Computed values

La2PtSi6 (Amm2) / DFT (PBE) / density of states within about 0.2 eV of the Fermi energy: 0.365 states/eV per atom